Simulation summary

r2SCAN+rVV10 predicts that BiCdSe₂Br (C2/m, monoclinic) has an effective mass of holes in the b direction of 0.56 m_0, an effective hole mass parallel to a of 0.74 m_0 and a m_h* along c of 1.5 m_0. r2SCAN meta-GGA gives MgCr₂O₇ (P2₁, monoclinic) a hole effective mass at 6° from the a* axis of 7.2 m_0, an effective mass of holes in the b direction of 7.3 m_0 and a m_h at 6° to [001] of 26 m_0.